Calculated properties

Task: estimate the DD-r2SCANH with spin-orbit coupling result for Cs2SrGeO4 (I-4).
Answer: Eg^dir − Eg (DD-r2SCANH) 0.00 eV

Task: estimate the DD-r2SCANH with spin-orbit coupling result for Be3TeO6 (R-3).
Answer: Eg^dir − Eg (DD-r2SCANH) 0.12 eV

Task: estimate the DD-r2SCANH with spin-orbit coupling result for PbBrCl (lead bromochloride) (Pnma).
Answer: Eg^dir − Eg (DD-r2SCANH) 0.17 eV

Q: What does DD-r2SCANH with spin-orbit coupling give for Cs2RbGaOS2 (P21/c)?
A: The Eg^dir − Eg (DD-r2SCANH) is 0.09 eV.

Q: What does DD-r2SCANH with spin-orbit coupling give for Cu2B2Se3S (C2)?
A: The Eg^dir − Eg (DD-r2SCANH) is 0.00 eV.

Task: estimate the DD-r2SCANH with spin-orbit coupling result for chalcopyrite-type zinc silicon phosphide.
Answer: Eg^dir − Eg (DD-r2SCANH) 0.00 eV

Task: estimate the DD-r2SCANH with spin-orbit coupling result for BaLaMgTaN4 (P21/c).
Answer: Eg^dir − Eg (DD-r2SCANH) 0.00 eV

Q: What does DD-r2SCANH with spin-orbit coupling give for KNaTa2O6 (R3)?
A: The Eg^dir − Eg (DD-r2SCANH) is 0.00 eV.